First-principles data

[TM] WPt [Pmma], on the lattice of VPt (remark: doubtful: the average over energy may be far from the value at the Fermi level itself, and can even change the other way): density of states within about 0.2 eV of the Fermi energy = 0.588 states/eV per atom
[TM] BaLaNO [#160], +1% biaxial strain in the (10-10) plane: total energy per atom referenced to zero strain = 1.177 meV per atom, mean biaxial stress (tension positive) = 1.210 GPa
[HSE] Zr2AgAl3 [#166]: volume per atom = 17.8 Å³ per atom
[r²SCAN] Mg4SiGe3N8 [P1]: direction-averaged optical dielectric constant = 4.488, static refractive index n(0) averaged over directions = 2.119
[PET-OMat-S (machine-learned potential)] LaCu2Ga3 [#191] (remark: without LO-TO splitting): top zone-centre optical mode = 227 cm-1
[GGA-PBEsol] Sc3GaC [#194]: elastic constant C33 = 115.5 GPa, elastic constant C44 = 26.31 GPa, Poisson's ratio νH in the Hill approximation = 0.245, speed of sound (longitudinal, polycrystalline) = 5.736 km/s, speed of sound (shear waves, polycrystal) = 3.332 km/s, Debye temperature ΘD from the average sound velocity = 424.2 K
[GGA-PBEsol] TiMo5 [#123]: intrinsic resistivity at 300 K = 5.9 μΩ·cm
[r²SCAN] ZnCN2 [I-42d], -1.5% uniaxial strain along [110], other dimensions held: total energy per atom referenced to zero strain = 0.860 meV per atom, σ_uniaxial (tensile > 0) = -1.411 GPa
[PET-OMAD-S (machine-learned potential)] C2GeSi2 [R-3m]: ΔHf = 0.81 eV/atom
[r²SCAN] BaRhIrAl2 [I-4m2]: volume per atom = 21.0 Å³ per atom
[HISS] CuGeF6 [#2]: total magnetic moment per atom = 0.12 μ_B/atom
[r²SCAN] AlB2-type TaB2: ρλ along the c-axis = 5.597 10⁻¹⁶ Ω m²